Compound; Case; Functional; Remark; Result
clean cubic TaN(100) in a distorted geometry; "surface Ta atom (bonded to 5 N, and to I of the adsorbate; 0.6 Å below the adsorbate-free surface's top heavy atom; one of 4 alike) beside reacted SiI4 (split into I2Si (on Ta) and 2 × I (on Ta)), θ = 0.65 nm⁻²"; PBEsol ΔSCF on r²SCAN+rVV10 geometries; "its lab check passed, but had no case like this; the thin slab distorts; the surface is metastable, as it has a lower form; the slab is probably too thin, so it may be 0.4 eV off; its calibration, in a metal, may not carry over; other products may be lower"; Ta 4f7/2 binding energy (referenced to the Fermi level, calibrated to one measured line) 23.78 eV
amorphous Ta2O5 with 4.7 OH per nm²; "surface Ta atom (bonded to 5 O, and to N of the adsorbate; 3.7 Å below the adsorbate-free surface's top heavy atom) beside the adsorbed product of the step O-Ti(NMe2)3* + H2O → O-Ti(NMe2)2(OH)* + HNMe2 (earlier: Ti(NMe2)4 binds at O-H and loses NMe2 as HNMe2), coverage 0.79 per nm²"; r²SCAN ΔSCF on r²SCAN+rVV10 geometries; "its lab check passed, but had no case like this; one small patch, and a learned potential made the glass; the surface is metastable, as it has a lower form; its calibration, in a metal, may not carry over; the product may have lower forms; less sure for a transition metal in a compound"; Ta 4f7/2 BE (vs. E_vac of the adsorbate-free surface, one-point calibration to experiment) 30.73 eV
bare Ta(110); "surface Ta atom (bonded to 10 Ta, and to Ti of the adsorbate; 0.3 Å below the adsorbate-free surface's top heavy atom) beside the adsorbed product of the step TiCl3* → TiCl2* + Cl* (earlier: TiCl4 dissociates at its bond to Cl), coverage 0.81 per nm²"; PBEsol ΔSCF on r²SCAN+rVV10 geometries; "its lab check passed, but had no case like this; may be in another magnetic state; the product may have lower forms"; "Ta 4f7/2 binding energy (referenced to the Fermi level, calibrated to one measured line) 21.34 eV; binding energy offset of the tantalum 4f7/2 photoemission peak from the substrate's own peak -0.22 eV"
bare GaN(10-10); Ta atom (bonded to 5 Cl, and to 2 N of the surface) of intact adsorbed TaCl5, coverage 1.01 per nm²; HSE06 ΔSCF on r²SCAN+rVV10 geometries; "its lab check passed, but had no case like this; partly dissociated, with a bond stretched by over 18%; its calibration, in a metal, may not carry over; less sure, as electrons probably drifted into a level that the hole pulls down; less sure for a transition metal in a compound"; Ta 4f7/2 BE (vs. E_vac of the adsorbate-free surface, one-point calibration to experiment) 31.38 eV